EAM (force field) run on ordered Mo0.5W0.5Co2Ni (Cmmm) (remark: doubtful: it relaxed to a cell whose proportions differ from the given one's by over 8%) finished: volume per atom = 12.1 Å³ per atom
DFT-r2SCAN run on Mg3Zr4 (P6_3/m) finished: volume per atom = 22.7 Å³ per atom
rVV10 run on MoNbS8TaZr (Pmm2) finished: volume per atom = 20.4 Å³ per atom
DFT-r2SCAN run on ordered Ga0.125Al0.875Sb0.25As0.75 (Pmm2) finished: volume per atom = 24.5 Å³ per atom